Computed values

[rVV10] monoclinic arsenic selenide (As2Se3) (C2/m), on the lattice of As2Te3: minimum optical phonon frequency ω_min at the Γ point (imaginary modes negative) = -51.12 cm^-1
[PBEsol+D3(BJ)] antiperovskite Na3OCl: minimum optical phonon frequency ω_min at the Γ point (imaginary modes negative) = 90.99 cm^-1, average ε_∞ = 2.930, isotropically averaged refractive index n(λ → ∞) = 1.712, optical anisotropy Δn (n_e − n_o) = 0.000
[MEAM (force field)] trigonal Al3Pt2 (P-3m1), -1.6% biaxial strain in the (0001) plane: minimum optical phonon frequency ω_min at the Γ point (imaginary modes negative) = 136.8 cm^-1
[DFT (PBE)] rhombohedral YRbS2 (R-3m): minimum optical phonon frequency ω_min at the Γ point (imaginary modes negative) = 72.54 cm^-1
[MACE-MPA-0 (machine-learned potential)] InGaAlP3 (Imm2): minimum optical phonon frequency ω_min at the Γ point (imaginary modes negative) = 76.81 cm^-1
[SevenNet-0 (machine-learned potential)] orthorhombic GaInNSb (Pmm2) (remark: doubtful: it relaxed to a cell whose proportions differ from the given one's by over 8%): minimum optical phonon frequency ω_min at the Γ point (imaginary modes negative) = 42.67 cm^-1
[PET-OMat-S (machine-learned potential)] GeC (R-3m), on the lattice of SiC: minimum optical phonon frequency ω_min at the Γ point (imaginary modes negative) = 124.3 cm^-1
[WC] zinc-blende aluminum arsenide, -1% biaxial strain in the (001) plane: minimum optical phonon frequency ω_min at the Γ point (imaginary modes negative) = 357.1 cm^-1
[r2SCAN meta-GGA] orthorhombic ordered PbZr0.5Ti0.5O3 (Pmm2), started as Pmm2: minimum optical phonon frequency ω_min at the Γ point (imaginary modes negative) = 30.29 cm^-1
[MACE-MPA-0 (machine-learned potential)] Ba2YNbO6 (Fm-3m), -3% uniaxial strain along [111]: minimum optical phonon frequency ω_min at the Γ point (imaginary modes negative) = -103.4 cm^-1
[rVV10] CdCl2-type nickel(II) chloride: minimum optical phonon frequency ω_min at the Γ point (imaginary modes negative) = 160.3 cm^-1
[DFT (PBEsol)] cubic MnFe3 (Pm-3m) (remark: doubtful): minimum optical phonon frequency ω_min at the Γ point (imaginary modes negative) = 150.9 cm^-1
[DFT (PBE)] tetragonal AlCo2W (P4/mmm): minimum optical phonon frequency ω_min at the Γ point (imaginary modes negative) = 150.6 cm^-1
[DFT (PBE)] trigonal ordered In0.5Ga0.5Sb (P3m1), at 1 GPa: minimum optical phonon frequency ω_min at the Γ point (imaginary modes negative) = 30.49 cm^-1
[PET-MAD-S 1.6 (machine-learned potential)] trigonal ordered Cd0.5Hg0.5S (P3m1), +0.8% biaxial strain in the (10-10) plane: minimum optical phonon frequency ω_min at the Γ point (imaginary modes negative) = 30.08 cm^-1
[PET-OMAD-S (machine-learned potential)] monoclinic ordered Cd0.625Zn0.375Te (Cm): minimum optical phonon frequency ω_min at the Γ point (imaginary modes negative) = 26.47 cm^-1